DFT results

According to DFT-PBEsol, the (1 0 0) facet of tetragonal Hf2TiGa2 in P4/mbm (film 6.9 angstroms in thickness) has a magnetic moment per atom of 0.40 μ_B/atom.